Calculated properties

Compound	Space group	Case	Functional	Remark	Result
NiSi	Pnma	cleavage on the (100) plane, MnP-type structure, axes b < a < c, cut between atomic planes 0.73 Å apart, with Si outermost on both sides	r²SCAN	not checked against measurements	rigid work of separation (both faces together, unrelaxed) 4.90 J/m²; peak traction (in rigid separation) 35.2 GPa; opening at the peak traction 0.6 Å; rigid work of separation per broken bond 0.71 eV
hexagonal IrAl3	P63/mmc	decohesion between adjacent (10-10) planes, Na3As structure type, cut within an atomic plane whose atoms are divided between the two surfaces, both surfaces Al-terminated	r2SCAN+rVV10 on r2SCAN geometries	not checked against measurements; this cut was chosen for its relaxed work, and a flat one may break fewer bonds	rigid work of separation (both faces together, unrelaxed) 3.04 J/m²; peak traction (in rigid separation, estimated at r2SCAN's peak opening) 21.4 GPa